First-principles data

- the aqueous cleavage of the Si-N bond of Si(NH2)3-NH2 (a cluster model of silicon nitride) by water (helped by NH3), 3 further explicit waters, etchant at 1 mol/L, associative path: r²SCAN-D4/SMD//B3LYP-D4 (remark: this method missed its lab check; ωB97M-V's Si-N barriers are far below those from measured etch rates) Gibbs free energy of activation ΔG‡ at 25 °C for the greatest climb from the reactants or any previously reached minimum 51.9 kJ/mol, decadic logarithm of the Eyring–Polanyi rate per bond in s⁻¹ at 25 °C with etchant at 1 mol dm⁻³ 3.7
- cleavage of the Si-N bond in Si(NHSiH3)2(OH)-NHSiH3 (Si3N4 cluster model) by aqueous HF in the presence of H3PO4, 3 further explicit waters, etchant at 1 mol/L, its parts already together, a second alternative to the lowest path found, associative path: r²SCAN-D4/SMD//B3LYP-D4 (remark: this method missed its lab check; ωB97M-V's Si-N barriers are far below those from measured etch rates) Gibbs free energy of activation ΔG‡ at 25 °C for the greatest climb from the reactants or any previously reached minimum 42.7 kJ/mol
- neutral Si–Ge bond hydrolysis in SiH(GeH3)(OH)–GeH3 (SiGe cluster model) in water, 3 additional explicit water molecules, pure water, direct pathway without an adduct: ωB97M-V/SMD//B3LYP-D4 (remark: this method missed its lab check; ωB97M-V's barriers for Ge and SiGe are far above those from measured etch rates) Gibbs free energy of activation ΔG‡ at 25 °C for the greatest climb from the reactants or any previously reached minimum 83.0 kJ/mol, log10 of the pseudo-first-order Eyring rate constant per bond in s⁻¹ at 25 °C in pure water -1.7
- the aqueous cleavage of the Si-O bond of Si(OH)2F-OSi(OH)3 (a cluster model of SiO2) by NH2OH (by its O), 3 further explicit waters, etchant at 1 mol/L, associative path: PBE0-D3(BJ)/SMD//B3LYP-D4 (remark: this method missed its lab check) Gibbs free energy of activation ΔG‡ at 25 °C for the greatest climb from the reactants or any previously reached minimum 79.4 kJ/mol, decadic logarithm of the Eyring–Polanyi rate per bond in s⁻¹ at 25 °C with etchant at 1 mol dm⁻³ -1.1